Simulation summary

Formula, Space group, Theory, Cs-site V_zz [×10²¹ V/m²], η of the EFG at Cs, Unsigned quadrupole coupling constant (QCC) of Cs [MHz], Highest Cs NQR frequency [MHz], Bi-site V_zz [×10²¹ V/m²], η of the EFG at Bi
Cs2Bi2Al2O7, P-3m1, r²SCAN, 4.45, 0.00, 0.369, 0.079, -50.4, 0.00